Computed values

Cu3AlGa2Te6 in P31m / OFR2 (remark: doubtful: it includes the strain energy of another functional's geometry) / mixing energy relative to CuGaTe₂ and CuAlTe₂ in the P3m1 structure: -0.360 meV per atom